First-principles data

- (100)-oriented MnVO4 surface (space group Cmmm), 9.4 Å film: PBEsol surface energy σ 0.86 J/m²
- (11-20)-oriented manganese telluride surface (space group P63/mmc), 4.0 Å film: LDA surface energy σ 0.63 J/m²
- (010)-oriented ordered Zr0.5Ti0.5O2 surface (space group P21212), 7.7 Å film: PBE surface energy σ 1.12 J/m²
- (001)-oriented iron surface (space group Fm-3m), 9.1 Å film: PET-OMat-S (machine-learned potential) surface energy σ 2.59 J/m² [measured: Fe (α (bcc), Im-3m): mean surface energy 2.2 J/m²]
- hcp Rh (space group P63/mmc), (10-11) surface, 10.4 Å film: SevenNet-0 (machine-learned potential) surface energy σ 1.76 J/m²
- (100)-oriented ordered W0.5Mo0.5Si2 surface (space group C2/m), 15.6 Å film: RPBE (remark: doubtful: it includes the strain energy of another functional's geometry) surface energy σ 2.40 J/m²
- C54 TiSi2 (space group Fddd), (001) surface, 10.7 Å film: PBE surface energy σ 1.90 J/m²
- (001)-oriented Li2AgSn2 surface (space group I41/amd), 9.9 Å film: PBE+D3 surface energy σ 1.20 J/m²
- (001)-oriented NaSi2 surface (space group P4132), 4.8 Å film: rSCAN (remark: doubtful: it includes the strain energy of another functional's geometry) surface energy σ 0.68 J/m²
- (100)-oriented RuCuAl4 surface (space group P21/m), 8.2 Å film: PBE (remark: doubtful: it includes the strain energy of another functional's geometry) surface energy σ 1.54 J/m²
- (010)-oriented CaTi2O5 surface (space group Pmmn), 5.9 Å film: PBE surface energy σ 0.64 J/m²
- D023 TiAl3 (space group I4/mmm), (100) surface, 9.7 Å film: r2SCAN surface energy σ 1.84 J/m²
- (100)-oriented ordered MoAs0.5P0.5 surface (space group Pmn21), 5.0 Å film: MACE-MPA-0 (machine-learned potential) surface energy σ 1.67 J/m²
- Mn (space group Fm-3m), (110) surface, 8.7 Å film: MEAM (force field) surface energy σ 1.52 J/m²
- (110)-oriented ordered Ta0.5Nb0.5P surface (space group Pmm2), 3.5 Å film: PBEsol surface energy σ 2.47 J/m²
- NbGe2 (space group P6222), (0001) surface, 4.5 Å film: PBE+rVV10L (remark: doubtful: it includes the strain energy of another functional's geometry) surface energy σ 1.82 J/m²